First-principles data

Rb2NaNiF6 [Fm-3m], (110) surface, 5.9 Å film | SevenNet-l3i5 (machine-learned potential) | surface formation energy 0.41 J/m²